Computed values

Task: estimate the optB88-vdW result for barium replacing strontium (next to 4 Ag and 3 Ga) in Sr2AgGa (space group P2_1/m) (sublattice concentration 1/16).
Answer: density of states N(E) averaged over approximately E_F ± 0.4 eV 0.719 states/eV per atom

Task: estimate the r²SCAN result for the Sc2ZrPd(110) surface (space group P4/mmm) (t_film = 4.6 Å).
Answer: average nearest-neighbor distance ⟨d_NN⟩ 2.746 Å, slab thickness between the outermost nuclei 2.236 Å and closest atom–atom distance 2.671 Å